Calculated properties

We ran r2SCAN+rVV10 on CsOs2P2 [I4/mmm] and found that its net magnetization is 0.0 μB per atom.
We ran r²SCAN on the (10-10) surface of PrRh3B2 [P6/mmm, #191] and found that its surface energy per unit area is 2.0 J m⁻².
We ran DD-r2SCANH with spin-orbit coupling on rhombohedral Si<sub>5</sub>O(AsO<sub>4</sub>)<sub>6</sub> [R-3, no. 148] and found that its bandgap difference (lowest direct − fundamental, DD-r2SCANH) is 0.00 eV.
We ran r²SCAN on Sr<sub>2</sub>Sb<sub>2</sub>O<sub>7</sub> weberite and found that its formation energy from the elements is -2.3 eV atom⁻¹.
When trigonal BaMg<sub>2</sub>Sb<sub>2</sub> [P-3m1, no. 164] is calculated with HSE06, the net magnetization is 0.0 μB per atom.
We ran PBEsol on hexagonal NaRaAl<sub>4</sub>O<sub>6</sub>N [P6<sub>3</sub>mc, no. 186] and found that its formation energy from the elements is -2.7 eV atom⁻¹.
We ran HSE06 on spinel ZnRh<sub>2</sub>O<sub>4</sub> and found that its computed E<sub>g</sub>^dir is 2.90 eV. When it is measured, the band gap is 2.1 eV (normal spinel, approximate value, ligand-field gap).
When BeGaPTe [P3m1] is calculated with r2SCAN+rVV10, the volume per atom is 21 Å^3/atom.
When 4H-SiC, doped with 10^17.8 cm⁻³ Al, grown at 1600 °C with anion share 1 and 10^−1 bar of hydrogen, annealed at 1200 °C is calculated with HSE06 defect energies in mass action (remark: hydrogen from H2 or its compound with the anion, whichever gives it the lower chemical potential), the log10 p (cm^-3) is 16.91 and the dopant supersaturation is -1.17 eV.
We ran r²SCAN on cubic VNi<sub>6</sub>Al [Fm-3m, no. 225] and found that its formation energy from the elements is -0.3 eV atom⁻¹.
We ran r²SCAN on the (110) surface plane of tetragonal BaY<sub>2</sub>PtO<sub>5</sub> [P4/mbm, no. 127] and found that its surface energy per unit area is 1.5 J m⁻².
When HfO2: polar orthorhombic HfO2 with 1 F, 1 Si and 1 H added, and 1 Hf removed, in charge state +2, structure d10086 is calculated with r²SCAN, the net change in energy since the start is -1.04 eV.